Formula & Space group & System & Method & Remark & Result \\
\hline
4H-carborundum & P6_3mc, #186 & V_{Si}-N_{C} complex, hk pair with h on the C sublattice and k on the Si sublattice, net magnetic moment 1 μB when the charge is -2 and 0 μB when it is -3 & HSE06 hybrid DFT & such values missed their lab check & PL FWHM (0 K, hole capture, initial charge -3) 0.35 eV \\
ordered Hf0.5Zr0.5O2 & Pc, #7 & V_{O}-La_{Zr} complex, O position, neighbour shell 1 Hf + 2 Zr averaging 2.11 Å, spin moment 1 μB at q = 0, 0 μB at q = -1 & HSE06 hybrid DFT & the host also self-traps holes; such values missed their lab check & PL FWHM (0 K, hole capture, initial charge -1) 0.48 eV \\
wurtzite gallium mononitride & - & Cd_{Ga}-Cd_{Ga} complex, total spin moment of 2 μB in the 0 charge state and 1 μB in the -1 charge state & r2SCAN meta-GGA & such values missed their lab check & photoluminescence linewidth at 0 K for recombination of a conduction-band electron with the defect in charge state 0 0.28 eV \\
baddeleyite-type hafnium(IV) oxide & - & H_{i}-Sn_{Hf} complex, net magnetization 0 μB (q = -1), 1 μB (q = -2), metastable geometry for q = -2 & HSE06 hybrid DFT & one charge is never the lowest (negative U); the pair isn't bound at some charges; the host also self-traps holes; such values missed their lab check & PL FWHM (0 K, hole capture, initial charge -2) 0.61 eV \\
alpha-aluminum(III) oxide & - & Mo_{i}, total spin moment of 1 μB in the +5 charge state and 2 μB in the +4 charge state & HISS & the same atoms are lower as another defect; an unsure charge correction; such values missed their lab check & photoluminescence linewidth at 0 K for recombination of a conduction-band electron with the defect in charge state +5 0.77 eV \\
diamond cubic Si & Fd-3m & As on Si's site next to interstitial N, net spin 1 μB at charge +1 and 0 μB at charge 0 & HISS & one charge is never the lowest (negative U); such values missed their lab check & photoluminescence linewidth at 0 K for recombination of a conduction-band electron with the defect in charge state +1 0.26 eV \\
monoclinic gallium sesquioxide & - & Rh_{Ga}, at the Ga site with 6 O neighbors (average distance 2.00 Å), spin moment 2 μB in the +2 charge state and 1 μB in the +1 charge state & r2SCAN meta-GGA & one charge would lose its carrier to a band; such values missed their lab check & photoluminescence linewidth at 0 K for recombination of a conduction-band electron with the defect in charge state +2 0.45 eV \\
C (carbon) & Fd-3m, #227 & N_{i}, total spin moment of 1 μB in the 0 charge state and 0 μB in the -1 charge state & DD-r2SCAN & such values missed their lab check & photoluminescence linewidth at 0 K for recombination of a conduction-band electron with the defect in charge state 0 0.18 eV; PL FWHM (0 K, hole capture, initial charge -1) 0.18 eV \\